Calculations on a complex of hafnium-site zirconium and nitrogen in an interstitial position in monoclinic hafnium oxide (P2_1/c) (charge 0, spin 1/2, about C1 symmetry, nucleus: O with 3 Hf at 2.15 to 2.24 Å and 1 Zr at 2.27 Å, 2.76 Å from the atom with the most spin) with DD-PBE0 on HSE06 geometries (remark: this charge is never the stable one) yield an isotropic ¹⁷O hyperfine constant A_iso of -14.2 MHz, an electron–nuclear dipolar coupling constant T for ¹⁷O (A∥ = A_iso + 2T) of -5.01 MHz, an oxygen-17 quadrupole coupling constant (QCC) of -0.68 MHz and a net unpaired spin inside the atomic Voronoi polyhedron of 0.030 electrons.

Calculations on a C atom (bonded to 3 H and N; one of 4 alike) of intact adsorbed Hf(NEtMe)4 on clean Ir(111) (adsorption density 0.63 nm⁻²) with r2SCAN ΔSCF on r2SCAN+rVV10 geometries (remark: not checked against measurements) yield a core-level C 1s binding-energy shift (relative to C bonded to 3 H and N in gaseous Hf(NEtMe)4, a mean over 4 such atoms, after adding the adsorbate-free surface's work function) of -0.70 eV, an initial-state part of the C 1s shift (relative to C bonded to 3 H and N in gaseous Hf(NEtMe)4, a mean over 4 such atoms, after adding the adsorbate-free surface's work function) of 1.51 eV and a final-state (screening) part of the C 1s shift (relative to C bonded to 3 H and N in gaseous Hf(NEtMe)4, a mean over 4 such atoms, after adding the adsorbate-free surface's work function) of -2.21 eV.